Computed values

compound; symmetry; case; functional; result
rhombohedral Hf3ZrO; No. 166; -; DFT (PBEsol); D(E) averaged from about 0.4 eV below to about 0.4 eV above E_F 0.754 states/eV per atom
tetragonal Fr5AuBr4; No. 139; (100) surface plane, 5.2 Å film; HSE06 hybrid DFT; specific surface energy 0.13 J/m²
tetragonal Ca2AuZn4Si3; No. 115; Hf_Ca, 1 in 8; BEEF-vdW; D(E) averaged from about 0.4 eV below to about 0.4 eV above E_F 0.259 states/eV per atom
rhombohedral MgY3Sc3Se8; No. 166; neutral V_Se (6-fold site), 30-atom cell; BEEF-vdW; D(E) averaged from about 0.4 eV below to about 0.4 eV above E_F 0.356 states/eV per atom
trigonal CuAs2Se; No. 156; -; rVV10; "D(E) averaged from about 0.2 eV below to about 0.2 eV above E_F 0.469 states/eV per atom; Fermi velocity averaged over the Fermi surface 4.831 10⁵ m/s"
tetragonal Ca2CoMoO6; No. 87; -; SevenNet-0 (machine-learned potential); volume 12.0 Å3/atom
monoclinic In3P2As; No. 9; (010) surface plane, 18.9 Å film; LAK; VBM depth below vacuum 5.42 eV
cubic MnCo2Al; No. 225; -; r2SCAN meta-GGA; "D(E) averaged from about 0.4 eV below to about 0.4 eV above E_F 0.751 states/eV per atom; spin polarization near the Fermi level 24.49 %; maximum spin magnetic moment on a single atom 2.917 μB"